DFT results

ZnO, substitutional Li on the Zn site, charge state -1, C_3v symmetry | RPBE at r²SCAN's lattice | mean Li–O distance (defect Li to 4 O neighbours) 1.927 Å